Computed values

MACE-MPA-0 (machine-learned potential) predicts that Y2CoAgBi2 in R3m (-1% biaxial strain in the (0001) plane) has an energy relative to the unstrained structure of 1.762 meV atom⁻¹ and an average in-plane stress (σxx + σyy)/2 (tensile > 0) of -1.161 GPa.
SevenNet-l3i5 (machine-learned potential) gives ErZnPb in F-43m (-3% biaxial strain in the (001) plane) (remark: not the ground state) an energy relative to the unstrained structure of 17.17 meV atom⁻¹ and an average in-plane stress (σxx + σyy)/2 (tensile > 0) of -3.920 GPa.
DFT-PBE predicts that Ir11Ni in P-6m2 (+1.2% uniaxial strain along [1-100]) (remark: doubtful) has an energy relative to the unstrained structure of 3.205 meV atom⁻¹.
DFT-PBEsol gives MoV3O8 in C2/m (-1.5% biaxial strain in the (001) plane) (remark: doubtful) an energy relative to the unstrained structure of 3.508 meV atom⁻¹ and an average in-plane stress (σxx + σyy)/2 (tensile > 0) of -3.100 GPa.